| Crystal | System | Theory | Remark | Log10 of the reaction probability per collision from the gas (300 °C, if the layer doesn't block it) |
|---|---|---|---|---|
| CH3CH2OH(ads) → CH3CHOH(ads) + H(ads) on MeCp-covered Ru(0001) (1.9 MeCp/nm²) | slab cell with a surface area of 1.59 nm² | harmonic transition-state theory on optB88-vdW//rev-vdW-DF2 | the same calculation in rev-vdW-DF2 missed its lab check on clean surfaces' barriers; any barrier to entering the layer is left out | -4.3 |
| loss of one H atom from adsorbed N2H4 to the Rh(211) surface, leaving NH2NH* and H*, at a CH2CHCH2 precoverage of 2.8 per nm² | slab cell with a surface area of 1.07 nm² | harmonic transition-state theory on RPBE//rev-vdW-DF2 | any barrier to entering the layer is left out | -8.8 |
| loss of one Cl atom from adsorbed MoOCl3 to the Mo(110) surface, leaving MoOCl2* and Cl*, at a NH precoverage of 10.7 per nm² | slab cell with a surface area of 1.12 nm² | harmonic transition-state theory on RPBE//rev-vdW-DF2 | the layer rearranges into a higher form than its reference, and a lower one may exist; may be too fast, as any rise to the separated fragments isn't counted | -6.2 |